Pt₂Si (diplatinum silicide) in P6̄2m ((0001)-plane biaxial strain: +1.2%) was studied in DFT (PBEsol), where its lattice strain perpendicular to the (0001) planes equals -1.911 %.
NbWSe₄ in P6̄m2 (-3% uniaxial strain parallel to [11̄00]) was studied in GFN1-xTB (tight binding), where its density of states within about 0.2 eV of the Fermi energy equals 0.758 states/eV per atom, its strain energy equals 5.699 meV atom⁻¹ and its uniaxial normal stress (compression negative) equals -3.358 GPa.
HfVO₄ in Cmmm (+1.6% uniaxial strain parallel to [100]) was studied in PBE+U, where its magnetic moment per atom equals 0.2 Bohr magnetons per atom.
Within PET-OMat-S (machine-learned potential), ZrWC2 in P-6m2 is found to have an elastic stiffness constant C44 of 73.79 GPa, a VRH Poisson's ratio of 0.293, a longitudinal wave velocity of the polycrystalline aggregate of 6.395 km/s, a polycrystalline shear wave velocity of 3.458 km/s and a θD from elastic constants of 503.9 K.
Within r2SCAN meta-GGA, ordered Sc₀.₈In₀.₂N in Immm is found to have a K0 of 207 GPa.
Ta₁₂Pt₂AgAl in P2/m (using the Mo₁₂Pt₂AgAl cell parameters) was studied in DFT (PBE), where its computed bandgap equals 0.0 eV.
Within MACE-MPA-0 (machine-learned potential), SiO₂ (silicon dioxide) in Cmce is found to have an enthalpy of formation of -3.0 eV per atom. Measurements on SiO2 (crII) find a formation enthalpy of -910.7 kJ/mol, or -3.1463 eV/atom (298.15 K, crystalline, low-temperature phase).
TiCuW₂ in R3m was studied in EAM (force field), where its average volume per atom equals 16 Å3/atom.